formula; system; method; remark; result
gaseous Fe(CO)3(SMe2)⁺; doublet, cation of: tricarbonyl(dimethyl sulfide)iron; ωB97X-D3(BJ); a ground state's spin is unsure; "shortest distance from the central iron atom to a ligand carbon atom 1.854 Å; maximum Fe–C distance (central atom to ligand) 1.881 Å; Fe–S distance 2.282 Å; C-Fe-C bond angle (min.) 89 degrees; largest C–Fe–C bond angle 179 degrees; C-Fe-S bond angle (min.) 90 degrees"
gaseous FeCp(CO); name: carbonyl(cyclopentadienyl)iron; ωB97X-D3(BJ); -; "shortest distance from the central iron atom to a ligand carbon atom 1.825 Å; maximum Fe–C distance (central atom to ligand) 2.318 Å; C–Fe–Cp bond angle 138 degrees"
gaseous Fe(C4H6)(CO)⁻; quartet, anion of: (butadiene)(carbonyl)iron; ωB97X-D3(BJ); -; "shortest distance from the central iron atom to a ligand carbon atom 1.792 Å; maximum Fe–C distance (central atom to ligand) 2.190 Å; C-Fe-C4H6 angle 125 degrees"
gaseous Fe(CO)4(PH3)⁺; doublet, cation of: tetracarbonyl(phosphine)iron; ωB97X-D3(BJ); -; "shortest distance from the central iron atom to a ligand carbon atom 1.871 Å; maximum Fe–C distance (central atom to ligand) 1.913 Å; Fe–P distance 2.271 Å; C-Fe-C bond angle (min.) 90 degrees; largest C–Fe–C bond angle 169 degrees; C-Fe-P bond angle (min.) 88 degrees"